| Compound | System | Theory | Result |
|---|---|---|---|
| antipolar o-HfO₂ (Pbca) with 6.25% Er cation substitution compensated by 1.56% vacancies on the O sublattice | coherent with the (111) plane of the polar phase at 0% biaxial strain, in its own most stable orientation, one SQS supercell (Hf₃₀Er₂O₆₃) | r2SCAN+rVV10 | mean Bader charge of Er 2.22 e; mean Bader charge of Hf 2.73 e; mean Bader charge of O -1.37 e |
| antipolar o-ZrO₂ (Pbca) with 6.25% Er cation substitution compensated by 1.56% vacancies on the O sublattice | coherent with the (111) plane of the polar phase at -2% biaxial strain, in its own most stable orientation, one SQS supercell (Zr₃₀Er₂O₆₃) | r2SCAN+rVV10 | mean Bader charge of Er 2.19 e; mean Bader charge of Zr 2.68 e; mean Bader charge of O -1.35 e |